Calculated properties

| Crystal | System | Functional | Remark | Core-level C 1s binding-energy shift (relative to C bonded to H and 2 C in gaseous benzaldehyde, 1.39 and 1.39 Å from its heavy neighbours) [eV] |
|---|---|---|---|---|
| CH3-functionalized a-SiO2 with 4.1 Si-CH3 sites per nm² | C atom (in C7H6O; bonded to H and 2 C; one of 5 alike) of reacted benzaldehyde (turned into C8H9O (with CH3 from the slab, on Si)), surface coverage 0.69 nm⁻² | PBEsol ΔSCF on r²SCAN+rVV10 geometries | not checked against measurements; one small patch, and a learned potential made the glass; other products may be lower | -1.66 |